Simulation summary

We ran DFT (PBEsol) on antifluorite Mg2Sn in Fm-3m (+3% biaxial strain in the (001) plane) and found that its near-Fermi-level density of states (DOS, window half-width ≈ 0.2 eV) is 0.108 states/eV per atom, its elastic strain energy is 10.99 meV/atom and its average of the two in-plane principal stresses (tension taken as positive) is 2.169 GPa.

When delta-titanium dihydride in #225 (biaxial ε_∥ = -1%, (001) plane) is calculated with DFT (r2SCAN), the near-Fermi-level density of states (DOS, window half-width ≈ 0.2 eV) is 0.483 states/eV per atom, the average band velocity magnitude at E_F is 1.998 10⁵ m/s, the intraband plasma frequency ω_p (isotropic average) is 2.989 eV, the unscreened plasma energy in the basal plane is 2.974 eV, the ħω_p,c is 3.018 eV and the orientationally averaged ρλ figure of merit is 13.11 10⁻¹⁶ Ω m².

When γ-TiCu in #129 is calculated with AM05, the near-Fermi-level density of states (DOS, window half-width ≈ 0.2 eV) is 0.598 states/eV per atom and the average band velocity magnitude at E_F is 3.960 10⁵ m/s.

When B20 PtAl (external pressure of 6 GPa) is calculated with PW91, the near-Fermi-level density of states (DOS, window half-width ≈ 0.2 eV) is 0.171 states/eV per atom.

We ran DFT (PBEsol) on B11 TiAg (biaxial ε_∥ = +3%, (001) plane) and found that its near-Fermi-level density of states (DOS, window half-width ≈ 0.2 eV) is 0.442 states/eV per atom, its intraband plasma frequency ω_p (isotropic average) is 4.033 eV, its unscreened plasma energy in the basal plane is 4.483 eV, its ħω_p,c is 2.932 eV, its orientationally averaged ρλ figure of merit is 19.91 10⁻¹⁶ Ω m² and its ρλ perpendicular to the c-axis is 16.70 10⁻¹⁶ Ω m².

When Ag1 Cu2 Ru1 in #156 is calculated with revPBE, the near-Fermi-level density of states (DOS, window half-width ≈ 0.2 eV) is 0.810 states/eV per atom and the average band velocity magnitude at E_F is 4.231 10⁵ m/s.

When TiRuNiAl in P4mm is calculated with DFT (PBEsol), the near-Fermi-level density of states (DOS, window half-width ≈ 0.2 eV) is 0.359 states/eV per atom, the average band velocity magnitude at E_F is 3.973 10⁵ m/s, the isotropic shear modulus μ (Hill approximation) is 97.26 GPa, the Hill-averaged Young's modulus is 251.0 GPa, the elastic tensor component C11 is 320.3 GPa and the elastic tensor component C12 is 154.5 GPa.

When Sn1 Ta3 in #223 is calculated with DFT-LDA, the near-Fermi-level density of states (DOS, window half-width ≈ 0.2 eV) is 1.182 states/eV per atom.

We ran optB88-vdW on Al1 Ir1 Ti1 W1 in #216 and found that its near-Fermi-level density of states (DOS, window half-width ≈ 0.2 eV) is 1.077 states/eV per atom and its average band velocity magnitude at E_F is 3.137 10⁵ m/s.

We ran WC on β′-AuZn (+1% [111] uniaxial strain) and found that its near-Fermi-level density of states (DOS, window half-width ≈ 0.2 eV) is 0.234 states/eV per atom, its average band velocity magnitude at E_F is 15.17 10⁵ m/s, its intraband plasma frequency ω_p (isotropic average) is 9.498 eV, its unscreened plasma energy in the basal plane is 9.487 eV, its ħω_p,c is 9.519 eV and its orientationally averaged ρλ figure of merit is 8.109 10⁻¹⁶ Ω m².

We ran MS2 on Ba1 P2 Pd2 in #139 and found that its near-Fermi-level density of states (DOS, window half-width ≈ 0.2 eV) is 0.392 states/eV per atom.

When La1 Zn1 in #221 is calculated with DFT (r2SCAN), the near-Fermi-level density of states (DOS, window half-width ≈ 0.2 eV) is 0.904 states/eV per atom and the average band velocity magnitude at E_F is 4.622 10⁵ m/s.